Calculations on AlGe2As in Pmn2_1 with r2SCAN+rVV10 yield a magnetization M of 0.00 Bohr magnetons per atom.